compound  space group  functional  remark  result
TaNi3  Pmmn  DFT (r2SCAN)  -  Debye temperature (elastic) 396.3 K
TiCu3Al2  P63/mmc  SevenNet-0 (machine-learned potential)  without LO-TO splitting  ω_max(Γ) 312 cm^-1
Ga4Al2As3P3  P3m1, #156  DFT-PBEsol  doubtful  average electron effective mass 0.12 m0
BeCd2SSe2  Imm2, #44  DFT (r2SCAN)  -  direction-averaged hole mass mh (harmonic mean) 0.340 m0; GH 21.71 GPa; polycrystalline Young's modulus (Hill) 58.44 GPa; Poisson's ratio (Voigt–Reuss–Hill average) 0.346; isotropic aggregate VP 4.289 km s⁻¹